amorphous In-Ga-Zn-O (In:Ga:Zn = 2:3:1), Ga atom (bonded to 4 O at 1.83 to 1.88 Å) (the lower in coupling of 2 such), melt-quench model no. 5, without defects; DFT-r2SCAN (remark: such values missed their lab check; a learned potential made the glass); quadrupole coupling C_Q of ⁷¹Ga: -15.0 MHz; field-gradient asymmetry η: 0.66
bare W(110), band of the bend of CH bonded to two C and Ru (the 5th highest in wavenumber of 6 such; 2 modes per cell) at the reacting site after the step RuCp2 → Ru(C5H5)* + C5H5*, 1.1 nm² cell; rev-vdW-DF2 (remark: such values missed their lab check in r2SCAN+rVV10; the product may have lower forms); harmonic wavenumber (intensity-weighted mean): 857 cm-1
O vacancy complexed with NH near the amorphous HfO2/monolayer WSe2 interface, z = 2.0 Å into amorphous HfO2, with z = 0 at interface 1; HISS (remark: one site in one model; not checked against measurements); binding energy (positive if bound) relative to a free NH radical (charge 0 before and after): 7.31 eV
clean rutile TiO2(110) surface, surface Ti atom (bonded to 5 O, and to Cl of the adsorbate; 1.3 Å below the adsorbate-free surface's top heavy atom; one of 3 alike) beside the adsorbed product of the step TiCl4 → TiCl3* + Cl*, θ = 0.87 nm⁻²; HSE06 ΔSCF on r²SCAN+rVV10 geometries (remark: its lab check passed, but had no case like this; its calibration, in a metal, may not carry over; the product may have lower forms; less sure, as electrons probably drifted into a level that the hole pulls down; less sure for a transition metal in a compound); core-level Ti 2p3/2 binding energy (from the vacuum level of the adsorbate-free surface, calibrated to one measured line): 464.24 eV
α-cristobalite SiO2(101) with 4.9 single silanols per nm², reaction O-SiMe2(NMe2)* + O → O-SiOMe(NMe2)* + Me (ligand's substitution by a radical; following O-H* + SiMe2(NMe2)2 → O-SiMe2(NMe2)* + HNMe2; the grafted Si is bonded to one O of the surface), 1.63 nm² cell; HSE06-D3(BJ)//r²SCAN+rVV10; calculated gap of the thin slab with its surface states (before the step): 5.95 eV; highest occupied level of the slab (before the step, relative to vacuum): -6.82 eV; lowest unoccupied level of the slab (before the step, relative to vacuum): -0.87 eV; calculated gap of the thin slab with its surface states (after the step, with any gaseous product gone): 2.77 eV; highest occupied level of the slab (after the step, with any gaseous product gone, relative to vacuum): -7.64 eV; lowest unoccupied level of the slab (after the step, with any gaseous product gone, relative to vacuum): -4.87 eV
gas-phase reaction of Rh(Me-amd)(CO)2 with SiH2Cl2 by oxidative addition to form Rh(Me-amd)(SiH2Cl)Cl(CO)2, Me-amd: N,N'-dimethylacetamidinate; ωB97M-V//ωB97X-D3(BJ) (remark: this method missed its lab check on transition metals' reaction enthalpies; the path may end in a higher isomer of the product); reaction enthalpy at 298 K: -3.4 kJ/mol; Gibbs energy of reaction at 100 °C and 1 bar: 64.9 kJ/mol; Gibbs energy of reaction at 200 °C and 1 bar: 83.7 kJ/mol; Gibbs energy of reaction at 300 °C and 1 bar: 102.4 kJ/mol; Gibbs energy of reaction at 400 °C and 1 bar: 121.0 kJ/mol
Rh (No. 225), substitutional-interstitial Mn-O pair (Mn on the Rh site), separated by 3.18 Å, 2 host atoms adjacent to both, 4 Rh around O, 108-site supercell; DFT-r2SCAN; shortest O-Rh distance: 1.91 Å
transition state of the gas-phase oxygen transfer Mo(EtCp)2 + N2O → MoO(EtCp)2 + N2, triplet channel; ωB97X-D3(BJ); magnitude of the imaginary frequency: 501 cm-1; total Hirshfeld charge on the first reactant's atoms: 0.37 e; net spin population on the first reactant's atoms: 1.02